Calculated properties

Calculations on the (101) surface of BaBe2N2 (I4/mcm) (9.3 Å film) with PBEsol+D3(BJ) yield an ionization potential of 3.1 eV.
With DFT-HSE06, we obtain for Cu substituting for Pd in Sr2PdNiAs4 (Pm) (1 in 4) a D(E) averaged from about 0.4 eV below to about 0.4 eV above EF of 0.297 states/eV per atom.
Calculations on Te-site Bi (Bi(Te)) (site 1 of 2) in ScInTe₂ (R3m) (site fraction 1/14) with SG4 yield a D(E) averaged from about 0.4 eV below to about 0.4 eV above EF of 0.172 states/eV per atom.
With r2SCAN+rVV10, we obtain for neutral W on the Ta site (W(Ta)) (site 2 of 2) in Ta₂NbWS₈ (Pmm2) (24-atom cell, chemical potentials of the pure elements) (remark: doubtful: it includes the strain energy of another functional's geometry) a formation energy of 0.9 eV.
With HSE12, we obtain for Cd-site Ga (Ga(Cd)) (site 2 of 4) in Cd₄Zn₂S₃Te₃ (P3m1) (site fraction 1/12) a calculated width of the largest electronic gap close to EF of 0.460 eV and a calculated electronic gap between occupied and empty levels of 0.000 eV.
Calculations on Mg-site Ag (Ag(Mg)) (11-fold site) in Mg₃Pt₂Sn₂ (P6₃/mmc) (site fraction 1/18) with DFT-PBEsol yield a substitutional energy of 0.3 eV.
Calculations on neutral Ga on the P site (Ga(P)) (site 1 of 3) in Ga₃Al₃P₅As (P2) (24-atom cell, chemical potentials of the pure elements) with DFT-PBEsol (remark: doubtful) yield a formation energy of 2.6 eV.
Calculations on a neutral vacancy on the Mg sublattice (V(Mg)) (site 2 of 3) in ordered Mg₀.₃₇₅Cd₀.₆₂₅S (R3m) (supercell of 48 atoms) with r2SCAN+rVV10 (remark: doubtful: the moment doesn't fit the electron count, so bands are partly filled on this k-mesh) yield a M_tot per cell of 1.859 μB and a maximum site-projected spin moment of 0.301 μB.
With DFT-HSE06, we obtain for Ti-site W (W(Ti)) in Ti₂Pt₉In (P4/mmm) (site fraction 1/4) a D(E) averaged from about 0.4 eV below to about 0.4 eV above EF of 0.264 states/eV per atom.
Calculations on CoNi₇Si₂Ge₂ (Pm) with DFT-PBEsol yield a D(E) averaged from about 0.4 eV below to about 0.4 eV above EF of 0.466 states/eV per atom.
With DFT-HSE06, we obtain for Na₃AgAl₂B₂S₈ (C2) a median energy of optical excitations of 7.619 eV.
Calculations on the Pb₃TeO₄I₂(010) surface (Amm2) (film thickness 5.7 Å) with HISS+SOC yield an electron affinity of 4.2 eV.